* TaNbP2 (space group Cm): PET-OMAD-S (machine-learned potential) (remark: without LO-TO splitting) highest Γ-point phonon frequency 414 cm⁻¹
* Y3V3Tl2C2 (space group P-4m2): PET-OMat-S (machine-learned potential) (remark: without LO-TO splitting) highest Γ-point phonon frequency 609 cm⁻¹
* trigonal Bi2 O6 Sr1 (space group P-31m), +3% [0001] uniaxial strain: DFT (PBEsol) (remark: without LO-TO splitting) highest Γ-point phonon frequency 552 cm⁻¹
* MnAg3 (space group Cmmm): PET-OMat-S (machine-learned potential) (remark: not the ground state; without LO-TO splitting) highest Γ-point phonon frequency 177 cm⁻¹
* trigonal Br1 C2 Sc3 (space group P-3m1): r2SCAN meta-GGA (remark: without LO-TO splitting) highest Γ-point phonon frequency 614 cm⁻¹
* cubic ordered Sn0.25Si0.75C (space group P-43m), 4 GPa: DFT (PBEsol) (remark: without LO-TO splitting) highest Γ-point phonon frequency 798 cm⁻¹
* orthorhombic O4 Pt1 Ru1 (space group Cmmm): SevenNet-0 (machine-learned potential) (remark: without LO-TO splitting) highest Γ-point phonon frequency 647 cm⁻¹
* cubic Mo1 O1 S1 (space group F-43m), shear strain of +5.4% between the [001] and [110] directions: PET-OMat-S (machine-learned potential) (remark: without LO-TO splitting) highest Γ-point phonon frequency 395 cm⁻¹
* cubic Ni1 Sc1 (space group Pm-3m), biaxially strained by -1.5% in the (001) plane: MACE-MPA-0 (machine-learned potential) (remark: without LO-TO splitting) highest Γ-point phonon frequency 178 cm⁻¹
* rhombohedral As1 Cl1 In1 Sc1 (space group R3m), 4 GPa: rev-vdW-DF2 (remark: without LO-TO splitting) highest Γ-point phonon frequency 384 cm⁻¹
* MgZnGe2O6 (space group R3): SevenNet-l3i5 (machine-learned potential) (remark: without LO-TO splitting) highest Γ-point phonon frequency 658 cm⁻¹
* rhombohedral Al4 As2 P1 Sb1 (space group R3m), +1% [0001] uniaxial strain: MACE-MPA-0 (machine-learned potential) (remark: without LO-TO splitting) highest Γ-point phonon frequency 402 cm⁻¹
* orthorhombic ordered Mg0.5Zn0.5O (space group Cmmm), biaxially strained by -0.8% in the (001) plane: PET-OMAD-S (machine-learned potential) (remark: without LO-TO splitting) highest Γ-point phonon frequency 594 cm⁻¹
* rocksalt TaC (space group Fm-3m): DFT (PBEsol) (remark: without LO-TO splitting) highest Γ-point phonon frequency 565 cm⁻¹
* tetragonal Co1 Sn8 Y2 (space group P4/mmm): r2SCAN+rVV10 (remark: without LO-TO splitting) highest Γ-point phonon frequency 169 cm⁻¹
* orthorhombic La1 Li1 P2 Pb1 (space group Pmmm): PET-OMAD-S (machine-learned potential) (remark: without LO-TO splitting) highest Γ-point phonon frequency 342 cm⁻¹